DFT results

* amorphous organosilicate dielectric (SiCOH) with a CH2 bridge fraction of 0.25 (model composition Si32C16O48H32), reaction Si-C + H2 → Si-H + H-C of one molecule with one Si-C bond, single site chosen for a low-energy transition state: bond length 1.88 Å, Si under attack with 1 O and 3 C neighbors, departing C with 2 H and 2 Si neighbors and angles to the bond of 107°, 108° and 117°: r2SCAN+rVV10 (remark: the glass is a bond-switching model; other bonds change too) zero-point correction to ETS, with the free gas and the empty glass as reference 0.14 eV
* 2H-MoS2 in P63/mmc, C on S's site, in the growth that favours it most, with chemical potentials relative to the elements of 0 eV for C and -1.3 eV for S: r2SCAN+rVV10 with HSE06 band edges (remark: not checked against measurements) defect formation energy ΔHD,q (q = 0, EF = EV) 2.59 eV, defect formation energy ΔHD,q (q = -1, EF = EV) 3.30 eV, formation energy with the Fermi level at midgap 2.56 eV
* reaction RhCp(CO)2* → RhCp(CO)* + CO* on Rh(111): r2SCAN+rVV10//rev-vdW-DF2 (remark: this method puts whole depositions too far uphill; the slab's lower magnetic state isn't used) reaction energy at infinite separation of the adsorbed species -0.75 eV
* c-silicon, Co_Si, [defect] = 1×10²⁰ cm⁻³, q = +1, ignoring scattering from mobile carriers: PBEsol (partly with r2SCAN force constants) + T-matrix and Boltzmann transport (remark: the same calculation in r2SCAN missed its lab check on dopants that give free carriers; from a small supercell, whose images affect the defect strongly; sensitive to a small gap between the defect's levels) average defect scattering rate of 1 THz phonons from mass contrast alone 0.042 ns⁻¹, average defect scattering rate of 1.5 THz phonons from mass contrast alone 0.25 ns⁻¹, average defect scattering rate of 2 THz phonons from mass contrast alone 1.1 ns⁻¹, average defect scattering rate of 3 THz phonons from mass contrast alone 27 ns⁻¹, average defect scattering rate of 4 THz phonons from mass contrast alone 40 ns⁻¹, average defect scattering rate of 6 THz phonons from mass contrast alone 24 ns⁻¹
* Al7GaN8 in Cm, Ru_Al, ordered compound, not a random alloy, Wyckoff site 4b, 4 × N at d_avg = 1.89 Å: r2SCAN with HSE06 band edges (remark: less sure for a partly filled d or f shell; a charge may not be stable; an unsure finite-size correction; the host's gap may be too narrow) (2+/3+) level relative to the valence band maximum 0.28 eV, (2+/3+) level's depth below the conduction band minimum 4.95 eV
* HZO (HfZrO4) in Cmmm, Cr_Hf: r2SCAN with HSE06 band edges (remark: a charge may not be stable; the carriers may be the host's own; this method missed its lab check) lowest stable charge state -3 e
* TiF4 adsorbed on the clean W(110) surface, undissociated, 0.88 molecules/nm²: vdW-DF2 (remark: the same calculation in r2SCAN+rVV10 missed its lab check) E_slab+ads − E_slab − E_ads,free -1.50 eV
* dissociative electron attachment to gas-phase Al(CF3)2 forming CF3⁻ and Al(CF3): PBE0-D3(BJ)//ωB97X-D3(BJ) (remark: not checked against measurements) reaction threshold energy from thermochemistry at 0 K 0.14 eV
* Mg_3 cluster on graphene, most stable structure located, not reacted with the substrate: rev-vdW-DF2 (remark: the same calculation in r2SCAN+rVV10 missed its lab check) energy gain per atom on clustering of isolated adatoms (positive if clustering is favorable) 0.07 eV, E_(N−1) + E1 − EN (adsorbed clusters and isolated adatom) 0.15 eV, energy per atom above the bulk-metal reference 1.15 eV, per-atom atomization energy of the supported cluster, to free atoms and the bare surface 0.22 eV
* copper diphosphide (CuP2) in P2_1/c: rev-vdW-DF2 (remark: not checked against measurements) heat of formation at 298 K from solid copper and black phosphorus, with harmonic phonons -0.128 eV atom⁻¹
* bulk ZnO in P63mc, etch reaction ZnO(s) + 2 HCl(g) + 2 pyridine(g) → ZnCl2(py)2(g) + H2O(g) (py = pyridine): RPBE//r2SCAN+rVV10 (remark: only r2SCAN+rVV10 has a lab check's verdict) ΔE_rxn per atom removed (overall reaction) -2.04 eV
* the aqueous cleavage of the Si-N bond of Si(OH)3-NHCH3 (a cluster model of SiCN) by OH⁻, 3 further explicit waters, etchant at 1 mol/L, associative path: ωB97M-V/C-PCM//B3LYP-D4 (remark: this method missed its lab check) G_rel of the reactant complex (RC) at 25 °C, with the infinitely separated reactants set to zero -7.2 kJ/mol, Gibbs free energy of the first transition state (Si-O bond formation and H transfer) relative to the separated reactants at 25 °C 42.9 kJ/mol, ΔG for forming the first intermediate, an adduct, from the separate reactants at 25 °C 22.5 kJ/mol, Gibbs free energy of the second transition state (H transfer) relative to the separated reactants at 25 °C 28.1 kJ/mol, second-intermediate free energy referenced to the free reactants (adduct, 25 °C) 1.6 kJ/mol, relative Gibbs energy of intermediate 3 (adduct, 25 °C, separated reactants = 0) -10.6 kJ/mol
* gas-phase reaction V(NtBu)(NMe2)3 → V(NtBu)H(NMe2)2 + MeN=CH2: transition-state theory on CCSD(T)//PBE0-D3(BJ) (remark: not checked against measurements) common logarithm of the unimolecular rate coefficient in the high-pressure limit (s⁻¹), 200 °C -8.2, common logarithm of the unimolecular rate coefficient in the high-pressure limit (s⁻¹), 300 °C -4.5, common logarithm of the unimolecular rate coefficient in the high-pressure limit (s⁻¹), 400 °C -1.9
* amorphous Al2O3 surface with F at an areal density of 7.2 atoms/nm², surface Al atom (bonded to 2 F and O, and to F of the adsorbate; 0.2 Å below the adsorbate-free surface's top heavy atom) beside intact adsorbed BF3, adsorption density 0.90 nm⁻²: r2SCAN ΔSCF on r2SCAN+rVV10 geometries (remark: its lab check passed, but had no case like this; one small patch, and a learned potential made the glass; the surface is metastable, as it has a lower form; a bond of the surface opens) ΔBE(Al 2p3/2) vs. the substrate peak 0.13 eV, initial-state contribution to the Al 2p3/2 core-level shift relative to the substrate peak -0.79 eV, final-state contribution to the Al 2p3/2 core-level shift relative to the substrate peak 0.92 eV
* polar orthorhombic (Pca21) Hf0.5Zr0.5O2 with Si on 6.25% of the cation sites and uncompensated vacancies on 3.12% of the O sites, stress-free, one quasi-random Hf15Zr15Si2O62 cell, uniform polarization reversal with oxygen crossing the cation planes, through Pbcm: r2SCAN+rVV10 (remark: the polar phase is strongly distorted) transition-state cell volume normalized per cation site 32.69 Å^3, calculated band gap (at the transition state) 1.22 eV
* CH2CH adsorbate on the Co/Si-terminated CoSi2(110) facet: rev-vdW-DF2 total net Bader charge summed over the adsorbate atoms -0.83 e, change in work function due to adsorption of one adsorbate per 1.21 nm² -0.22 eV, highest unscaled harmonic adsorbate frequency ω_max 3090 1/cm
* amorphous In-Ga-Zn oxide (In:Ga:Zn = 3:1:2), O atom (bonded to 2 In and 2 Zn; 3.56 Å from the defect) at an O vacancy holding two H (charge +2; as one H on metal and a hydroxyl; the missing O was bonded to 4 In; nearest metals In at 2.0 Å, In at 2.2 Å, In at 2.3 Å, In at 2.5 Å and Ga at 3.5 Å): r2SCAN (remark: such values missed their lab check; a learned potential made the glass; includes a lasting rearrangement of the glass) ¹⁷O quadrupolar coupling constant C_Q 2.05 MHz, EFG tensor asymmetry 0.30
* titanium monosilicide (TiSi) in Pnma, Ti_Si antisite paired with an Si interstitial, lowest-energy configuration found: PBEsol + dilute-defect thermodynamics with r2SCAN vibrations (remark: not checked against measurements) log10 of the equilibrium defect concentration per lattice site at 400 °C in the stoichiometric crystal -40.0, lg cd at thermal equilibrium, 400 °C, +0.2 at.% Si off stoichiometry, cd per lattice site -49.9, lg cd at thermal equilibrium, 400 °C, +0.2 at.% Ti off stoichiometry, cd per lattice site -29.6
* non-crystalline InGaZnO4, O atom (bonded to 1 Ga and 3 Zn; 3.26 Å from the defect) at an O vacancy holding one H (charge -1; as H on metal; the missing O was bonded to 3 In and 1 Zn; nearest metals In at 2.1 Å, Zn at 2.3 Å, In at 2.5 Å, In at 2.8 Å and Ga at 3.0 Å): HSE06 on r2SCAN geometries (remark: such values missed their lab check; a learned potential made the glass; it may ionize in a larger cell; metals trap two of the electrons, and in HSE06 such forms are almost never as stable as charge +1; includes a lasting rearrangement of the glass) ¹⁷O quadrupolar coupling constant C_Q 3.25 MHz
* 180° domain wall on (010) in ferroelectric orthorhombic Pca2_1 HfO2 with Zr substituted for Hf at the wall, with the tetragonal pattern kept and the polar layers in register, at -1% biaxial strain across the polar axis, charge 0, defect at (0, 0, 0) of the non-polar parent's cell, one defect per 53 Å² of wall: r2SCAN+rVV10 d_min(Zr) at the lowest-energy domain-wall site 2.02 angstrom, net atomic charge of Zr from Bader analysis, most stable site at the DW 2.70 e, minimum Zr bond length in the lower-energy domain 2.02 angstrom, Bader charge of Zr in its preferred domain 2.69 e
* the first transition state in the aqueous cleavage of the Zr-O bond of Zr(OH)3-OZr(OH)3 (a cluster model of ZrO2) by H3PO4, 3 further explicit waters, etchant at 1 mol/L, a path on which the metal first binds the new group; at this point: Zr-O forms: ωB97M-V/SMD//B3LYP-D4 Wiberg bond index (WBI) for the Zr-O bond to the departing group 0.85, net atomic charge of the zirconium centre from intrinsic atomic orbitals 1.79 e, intrinsic atomic orbital (IAO) charge of the departing oxygen -0.81 e, Zr-O WBO (bond being formed) 0.07
* decomposition of surface-bound CH3C(CH3)OH to surface-bound CH3C(CH2)OH and hydrogen adatom on Mo(110): optB88-vdW//rev-vdW-DF2 (remark: not checked against measurements) reaction energy at infinite separation of the adsorbed species -0.73 eV
* fcc Cu(111) / fluorite AuAl2(110) junction, listed bottom to top, common cell with 14:3 surface unit cells, peak strain 1.5%, successive crystals' close-packed directions rotated 4°: r2SCAN (remark: an idealized interface) net sheet charge density of the lower Cu (Bader partitioning) -3.2 e/nm², upper-AuAl2 net Bader charge per unit area 3.2 e/nm²
* (100) surface of copper carrying 3.9 Cl per nm² on the terrace, etch step *CuCl + *Cl → CuCl2(g) (the Cu is an adatom, and takes Cl from the terrace), surface area of 1.01 nm² per cell: rev-vdW-DF2//r2SCAN+rVV10 (remark: not checked against measurements; its electronic state is in doubt; the open-shell product is less sure) reaction energy to the separated products 3.16 eV, ΔE_des of the gaseous product 3.29 eV